First-principles data

- AuCu3-type YIn3 (Pm-3m): WC (remark: doubtful) mean carrier speed at the Fermi energy 6.476 10⁵ m/s